DFT results

- LaLu3O6 (R3): DFT-r2SCAN formation energy per atom -3.8 eV/atom
- VMoSSe3 (P3m1): DFT (LDA) (remark: doubtful: it includes the strain energy of another functional's geometry) formation energy per atom -0.8 eV/atom
- CdMgSSe (P4/mmm): RPA@r²SCAN formation energy per atom -1.1 eV/atom
- Ag2GeSe2Te (Imm2): DFT-PBEsol formation energy per atom -0.1 eV/atom
- HfAgCu (I4mm): DFT-PBEsol formation energy per atom -0.1 eV/atom
- MgSn2HgSe4 (P2/m): DFT-PBEsol formation energy per atom -0.5 eV/atom
- Ga2Zr6P (P-62m): DFT-r2SCAN formation energy per atom -0.8 eV/atom
- Pt4Cu (I4/m): TM (remark: doubtful: it includes the strain energy of another functional's geometry) formation energy per atom -0.1 eV/atom
- Ba4Si3O10 (I4/mmm): MACE-MPA-0 (machine-learned potential) formation energy per atom -2.6 eV/atom
- CuInSn (F-43m): WC (remark: doubtful: it includes the strain energy of another functional's geometry) formation energy per atom 0.0 eV/atom
- NbS2F2 (P-1): r²SCAN+D3(BJ) formation energy per atom -2.1 eV/atom
- CuAl3N2S2 (P-4m2): DFT-r2SCAN formation energy per atom -1.1 eV/atom
- ZrTi2TaN4 (P2/m): OFR2 (remark: doubtful: it includes the strain energy of another functional's geometry) formation energy per atom -1.7 eV/atom
- Ga2ZnAgBa (I-4m2): DFT-PBEsol formation energy per atom -0.3 eV/atom
- CoAgP (P4/nmm): DFT-PBEsol formation energy per atom -0.3 eV/atom
- AlAgF6 (R-3): r²SCAN+D3(BJ)-ATM formation energy per atom -2.4 eV/atom
- Pd4InCa3 (Im-3m): DFT (LDA) formation energy per atom -0.7 eV/atom
- Al3InSc4N8 (R3m): DFT-PBEsol formation energy per atom -1.4 eV/atom
- ZnInMg5 (P4/mmm): SCAN+rVV10 formation energy per atom -0.1 eV/atom
- Ti3Hf (P63/mmc): DFT-HSE06 formation energy per atom 0.0 eV/atom
- Cu4PdSr (F-43m): DFT-r2SCAN formation energy per atom -0.1 eV/atom
- In2B4As3Sb3 (P3m1): DFT-r2SCAN formation energy per atom 0.2 eV/atom
- Pt2KCs3H4 (P-4m2): DFT-r2SCAN formation energy per atom -0.4 eV/atom
- Sc8Te7S5 (C2): DFT-PBEsol formation energy per atom -1.5 eV/atom
- Ga2Fe6C (P4/mmm): DFT-HSE06 formation energy per atom 0.0 eV/atom
- CdZnAgTi (P4mm): GAM formation energy per atom 0.0 eV/atom
- Zr2N (P-31m): DFT-PBEsol formation energy per atom -1.3 eV/atom
- Hf4Zr4SiGe3 (I4mm): DFT-r2SCAN formation energy per atom -0.7 eV/atom
- Mg2ZnSSe2 (P3m1): r²SCAN+rVV10+SOC formation energy per atom -1.3 eV/atom
- RbGeSbBr6 (P312): SevenNet-l3i5 (machine-learned potential) formation energy per atom -1.0 eV/atom
- LiKS (P4/nmm): DFT-r2SCAN formation energy per atom -1.4 eV/atom
- AlPdMg4 (I422): SCAN formation energy per atom -0.4 eV/atom